Calculated properties

crystal	space group	method	bulk elastic modulus [GPa]	experimental value
rhombohedral tetraboron carbide	-	PBE+D3	232	bulk modulus = 247 GPa
wurtzite CdS	P63mc	OFR2	62	bulk modulus = 61.5 GPa